With r2SCAN+rVV10, we obtain for the band of the O-H stretch of weakly hydrogen-bonded OH bonded to Si (2 modes per cell) at the reacting site before the step Zn-O-H* + HfCl4 → Zn-O-HfCl3* + HCl (earlier: ZnMe2 binds at O-H and loses Me as CH4, then H2O replaces the grafted group's Me with OH, releasing CH4) on α-cristobalite SiO2(101) with a single-silanol density of 4.9 nm⁻² (simulation cell of 1.6 nm²) (remark: such values missed their lab check in r2SCAN+rVV10; rough for a hydrogen-bonded group) an anharmonic wavenumber (Morse estimate) of 3493 cm-1. With r2SCAN+rVV10, we obtain for the band of the antisymmetric N-H stretch of weakly hydrogen-bonded NH2 bonded to Si (the lower in wavenumber of 2 such; 2 modes per cell) at the reacting site after the step N-H* + HfI4 → N-HfI3* + HI on β-Si3N4(0001) with 6.0 NH2 and 6.0 NH per nm² (1.5 nm² cell) (remark: such values missed their lab check in r2SCAN+rVV10; the product may have lower forms; rough for a hydrogen-bonded group) an anharmonic wavenumber (Morse estimate) of 3411 cm-1.